First-principles data

Sr₂Ga₃Si₄ (Cm) by r²SCAN -> formation energy -0.32 eV per atom
CaLaNi₆Cu₄ (P6/mmm) by GGA-PBEsol -> formation energy -0.18 eV per atom
NbSn₂Bi (Fmmm) by r2SCAN+rVV10 -> formation energy 0.06 eV per atom
Si₂Se₃ (P1) by r2SCAN+rVV10 -> formation energy -0.44 eV per atom
HgZnI₂ (I4̄m2) by r²SCAN -> formation energy -0.47 eV per atom
ZnNiSb₂O₅ (P1) by r2SCAN+U+rVV10 -> formation energy -1.39 eV per atom
BaTa₂Se₂S₂ (Pmm2) by r2SCAN+rVV10 -> formation energy -1.48 eV per atom
Co₄MnO₅ (Imm2) by r2SCAN+U -> formation energy -1.37 eV per atom
CuMgNi₂O₄ (I4/mmm) by r2SCAN+U -> formation energy -1.54 eV per atom
NaSrGeRuO6 (P4/nmm) by r²SCAN -> formation energy -1.87 eV per atom
Ba₄SiP₄ (P4̄3n) by LAK -> formation energy -1.15 eV per atom
AcTlPo₂ (R3̄m) by r2SCAN+rVV10 -> formation energy -1.10 eV per atom
DyZr₃N₂ (R3̄m) by r²SCAN -> formation energy -1.27 eV per atom
BiFeO₃ (bismuth ferrite) (Cc) by r²SCAN -> formation energy -1.39 eV per atom
La₂GeTe₄ (P2₁/m) by r2SCAN+rVV10 -> formation energy -1.30 eV per atom
Sr₃BiO₅ (Cc) by r²SCAN -> formation energy -2.42 eV per atom
Ag₃PtSbTe₄ (P2₁/c), spin-restricted by r2SCAN+rVV10 -> formation energy -0.15 eV per atom
LaCo₂F₇ (P2₁2₁2₁) by r2SCAN+U -> formation energy -3.15 eV per atom
Mo₂CrB₆ (R3̄m) by r²SCAN -> formation energy -0.42 eV per atom
Nb₅Sn₃ (I4/mcm) by r²SCAN -> formation energy -0.19 eV per atom
Hg₂Te (Cmcm) by r2SCAN+rVV10 -> formation energy -0.04 eV per atom
FeNb₂O₇ (P1̄) by r2SCAN+U+rVV10 -> formation energy -2.42 eV per atom
GeSe₃S (Pmmn) by r2SCAN+rVV10 -> formation energy -0.07 eV per atom
LiCuFeAlO₄ (P3m1) by r2SCAN+U -> formation energy -2.13 eV per atom